{"formula": "Zr3InN2", "sg": "No. 194", "case": "at 4 GPa", "xc": "GGA-PBEsol", "density of states within about 0.4 eV of the Fermi level [states/eV per atom]": 0.475}
{"formula": "Mn2FeAl3", "sg": "P4/mmm", "case": "-1% biaxial strain in the (001) plane", "xc": "GGA-PBEsol", "density of states within about 0.4 eV of the Fermi level [states/eV per atom]": 0.867, "largest spin moment on one atom [μB]": 2.049, "magnetocrystalline anisotropy (positive for an easy axis) [meV/atom]": 0.075, "magnetocrystalline anisotropy per volume (positive for an easy axis) [MJ/m³]": 0.999, "orbital moment of the most magnetic element [μB]": 0.040, "mean in-plane stress, positive in tension [GPa]": -2.090}
{"formula": "CrZr2NbN4", "sg": "No. 119", "case": "spins alternating (001) planes", "xc": "GGA-PBEsol", "density of states within about 0.4 eV of the Fermi level [states/eV per atom]": 0.394, "largest spin moment on one atom [μB]": 2.624, "energy relative to the ferromagnetic start [meV per Cr atom]": -51.59}
{"formula": "Sb2AsTe", "sg": "No. 12", "case": "P2/m order with 50% unlike pairs", "xc": "mTASK", "remark": "doubtful: a label or description may not fit the structure that was computed", "density of states within about 0.4 eV of the Fermi level [states/eV per atom]": 0.489}
{"formula": "Ti2Nb4Mo8AlAg", "sg": "No. 12", "case": "-0.8% uniaxial strain along [100]", "xc": "GGA-PBEsol", "density of states within about 0.4 eV of the Fermi level [states/eV per atom]": 0.970, "energy relative to the unstrained cell [meV/atom]": 0.783, "uniaxial stress, positive in tension [GPa]": -1.852}
{"formula": "ordered NbW0.5Mo0.5Se4", "sg": "No. 25", "xc": "optB88-vdW", "density of states within about 0.4 eV of the Fermi level [states/eV per atom]": 0.437}
{"formula": "Al2BN2Sb", "sg": "No. 156", "xc": "r2SCAN-L", "density of states within about 0.4 eV of the Fermi level [states/eV per atom]": 0.117}
{"formula": "Nb8Co4SnSb3", "sg": "No. 8", "case": "on the lattice of Hf8Co4SnSb3", "xc": "HSE06 hybrid DFT", "density of states within about 0.4 eV of the Fermi level [states/eV per atom]": 0.347, "spin polarisation near the Fermi level [%]": 13.93, "largest spin moment on one atom [μB]": 1.943}
{"formula": "HgSnBi2", "sg": "P42/mmc", "xc": "HSE06 hybrid DFT", "density of states within about 0.4 eV of the Fermi level [states/eV per atom]": 0.479}
{"formula": "LaTa2Fe3", "sg": "No. 123", "case": "spins ferromagnetic", "xc": "BEEF-vdW", "density of states within about 0.4 eV of the Fermi level [states/eV per atom]": 0.852, "largest spin moment on one atom [μB]": 0.000}
{"formula": "PdNi", "sg": "No. 63", "case": "spins ferromagnetic", "xc": "DFT-LDA", "density of states within about 0.4 eV of the Fermi level [states/eV per atom]": 1.646, "spin polarisation near the Fermi level [%]": -58.37, "largest spin moment on one atom [μB]": 0.820}
{"formula": "SrFeRhAs2", "sg": "No. 22", "case": "I-4m2 order", "xc": "HSE06 hybrid DFT", "density of states within about 0.4 eV of the Fermi level [states/eV per atom]": 0.302}
{"formula": "Au3InSb2", "sg": "No. 63", "case": "+2% uniaxial strain along [100], other dimensions held", "xc": "WC", "density of states within about 0.4 eV of the Fermi level [states/eV per atom]": 0.382}
{"formula": "Sr4In2C", "sg": "No. 141", "xc": "GGA-PBEsol", "density of states within about 0.4 eV of the Fermi level [states/eV per atom]": 0.917}
{"formula": "ordered Hf0.5Zr0.5WCN", "sg": "No. 12", "xc": "r2SCAN+D3(BJ)", "density of states within about 0.4 eV of the Fermi level [states/eV per atom]": 0.400}
{"formula": "HfNb2Pd15Si3", "sg": "No. 65", "case": "+1.6% uniaxial strain along [010]", "xc": "r2SCAN meta-GGA", "density of states within about 0.4 eV of the Fermi level [states/eV per atom]": 0.601, "energy relative to the unstrained cell [meV/atom]": 2.102, "uniaxial stress, positive in tension [GPa]": 2.684}
{"formula": "Zr2WReS8", "sg": "No. 25", "xc": "HSE06 hybrid DFT", "density of states within about 0.4 eV of the Fermi level [states/eV per atom]": 0.201}
{"formula": "AgAuGa2S8", "sg": "No. 2", "xc": "HSE06 hybrid DFT", "density of states within about 0.4 eV of the Fermi level [states/eV per atom]": 0.252}
{"formula": "Nb2CrFe3", "sg": "No. 194", "xc": "rMGGAC", "remark": "doubtful", "density of states within about 0.4 eV of the Fermi level [states/eV per atom]": 0.885, "spin polarisation near the Fermi level [%]": 0.35, "largest spin moment on one atom [μB]": 2.379}
{"formula": "Sc6Zn5In", "sg": "No. 65", "xc": "GGA-PBEsol", "density of states within about 0.4 eV of the Fermi level [states/eV per atom]": 0.806}
{"formula": "ordered In2.5Al0.5P2Bi", "sg": "No. 156", "xc": "r2SCAN meta-GGA", "density of states within about 0.4 eV of the Fermi level [states/eV per atom]": 0.138}
{"formula": "Sc2Ti2BiSb", "sg": "No. 107", "xc": "HSE06 hybrid DFT", "density of states within about 0.4 eV of the Fermi level [states/eV per atom]": 0.843}
{"formula": "Ba2Hf13O22", "sg": "No. 64", "case": "on the lattice of Ba2Ti13O22", "xc": "r2SCAN+rVV10", "density of states within about 0.4 eV of the Fermi level [states/eV per atom]": 0.212}
{"formula": "Ir2Tl5", "sg": "No. 15", "xc": "r2SCAN meta-GGA", "density of states within about 0.4 eV of the Fermi level [states/eV per atom]": 0.487, "shear modulus (Hill average) [GPa]": 20.22, "Young's modulus (Hill average) [GPa]": 54.59, "Poisson's ratio (Hill average)": 0.350, "longitudinal speed of sound in a polycrystal [km/s]": 2.496, "transverse speed of sound in a polycrystal [km/s]": 1.199}